DFT results

Calculations on FeVS2 (No. 164) with r2SCAN meta-GGA yield a maximum local magnetic moment of 3.28 Bohr magnetons, a μ_0M_s of 0.00 T and a magnetic energy difference ΔE = E_other − E_FM (lowest-energy other order) of -172 meV per magnetic atom.
Calculations on Ca12Pt7 (Im-3) with r2SCAN meta-GGA yield a maximum local magnetic moment of 0.04 Bohr magnetons, a μ_0M_s of 0.03 T and an absolute spin polarisation at the Fermi level of 3 %.